First-principles data

Formula & Method & Remark & Result \\
\hline
bilayer MgB$_2$Se$_6$ & r²SCAN+rVV10 & this method failed a lab check: work of separation & work of separation 0.261 J/m² \\
polar orthorhombic ZrO$_2$(100) on triclinic HfZrO$_4$(001) [baddeleyite (001)] & r²SCAN+rVV10 with HSE06 band edges & - & valence offset (film less substrate) -0.150 eV; conduction offset (film less substrate) -0.0177 eV \\